DFT results

Q: What does r2SCAN give for orthorhombic NiLiSi (Pnma)?
A: The E_f is -0.44 eV/atom.

Task: estimate the r2SCAN result for Rh3Zn2Al (P-3m1).
Answer: magnetization M 0.00 μB per atom

Q: What does r2SCAN give for orthorhombic Ru2Ba7O12 (P21212)?
A: The volume is 17.5 Å³/atom.

Task: estimate the r2SCAN+rVV10 result for rhombohedral Re4TlRb3Te10 (R3).
Answer: bulk modulus 19 GPa

Task: estimate the r2SCAN result for Ta4ReRu (Cmmm).
Answer: rms group velocity of electrons at the Fermi energy 6.98 10⁵ m/s, Drude plasma frequency for E ∥ a 5.39 eV, plasma frequency along the b axis 4.22 eV and ωp,c 5.13 eV

Q: What does Boltzmann equation in r2SCAN give for rhombohedral Sn3GeTe4 (R3m) (temperature: 300)?
A: The directionally averaged lattice thermal conductivity κL at 300 K from the r2SCAN phonon BTE is 1.03 W/m·K, the smallest eigenvalue of the κL tensor at 300 K (r2SCAN-BTE) is 0.77 W/m·K, the κL,max/κL,min at 300 K (r2SCAN, BTE) is 1.50, the average frequency-normalised phonon linewidth at 300 K (Boltzmann transport, r2SCAN) is 4.72 % and the off-diagonal fraction κOD/κL at 300 K (BTE, r2SCAN) is 24.04 %.

Q: What does r2SCAN give for tetragonal PbMgNa (P4/nmm)?
A: The E_f is -0.23 eV/atom.

Q: What does r2SCAN+U give for monoclinic BeCuF4 (C2/c)?
A: The magnetization M is 0.00 μB per atom.

Task: estimate the r2SCAN+rVV10 result for 4H-GaAs.
Answer: elastic shear modulus 48 GPa and Young's modulus 118 GPa
Experimentally, GaAs (F-43m) has a Young's modulus of 118 GPa. Experimentally, GaAs (phase not stated) has a shear modulus of 46.6 GPa (isotropic average).

Task: estimate the Boltzmann equation in r2SCAN result for orthorhombic AlInO3 (Pna21).
Answer: off-diagonal fraction κOD/κL at 300 K (BTE, r2SCAN) 21.64 %, κL,max/κL,min at 300 K (r2SCAN, BTE) 1.39, lattice thermal conductivity along the least conductive direction at 300 K (r2SCAN) 2.50 W/m·K, average frequency-normalised phonon linewidth at 300 K (Boltzmann transport, r2SCAN) 2.48 % and directionally averaged lattice thermal conductivity κL at 300 K from the r2SCAN phonon BTE 2.89 W/m·K

Q: What does G0W0@r2SCAN (with r2SCAN's spin-orbit coupling added) give for Cd2Ge2AsP3 (Pc)?
A: The calculated minimum direct band gap (G0W0+SOC) is 1.49 eV and the calculated energy of the minimum direct gap above Eg in G₀W₀ with SO coupling is 0.00 eV.

Q: What does ensemble Monte Carlo (on r2SCAN's valleys corrected by HSE06) give for inverse spinel Mg2SnO4 (Imma) (bands: hse06, direction: fastest, kelvin: 300, field: 100, length: 50)?
A: The peak electron drift velocity is 2.47 10⁷ cm/s, the field strength at which the electron drift velocity rises to 90% of its maximum is 440 kV/cm, the field Ep at the maximum of the electron velocity-field characteristic is 600 kV/cm, the electron drift velocity reduction from E_peak to 2E_peak is 26 %, the electron drift velocity under an applied field of 100 kV/cm is 1.22 10⁷ cm/s and the mean electron energy ⟨E⟩ (F = 100 kV/cm) is 0.055 eV.